Calculated properties

* Al in Fm-3m, Bi on Al's site at the 1/2⟨110⟩ 60° dislocation, Burgers vector 1/2⟨110⟩, line along ⟨110⟩, glide plane (111), one defect per 8.5 Å of line: PBEsol shortest interatomic distance to Bi at the core 2.91 Å, net charge of Bi at the dislocation core from Löwdin population analysis 0.31 e, distance from the dislocation core center to the most stable site 1.4 Å, percentage excess in Voronoi volume at its preferred site in the pristine core 7.1 %